{"formula": "1T-TiS₂", "sg": "P3̄m1, No. 164", "experimental value": "formation enthalpy = -407.1 kJ/mol (298 K)", "xc": "PBE+D3", "formation energy [eV per atom]": -1.34}
{"formula": "C15 ZrCo₂", "xc": "r²SCAN+rVV10", "spin moment of Zr [μB]": 0.33, "spin moment of Co [μB]": 1.37}
{"formula": "PbCrO4", "sg": "P21/c", "experimental value": "formation enthalpy = -930.9 kJ/mol (298.15 K)", "xc": "optB88-vdW", "formation energy [eV per atom]": -1.89}
{"formula": "C14 HfAl₂", "xc": "LAK", "volume [Å³ per atom]": 17.4}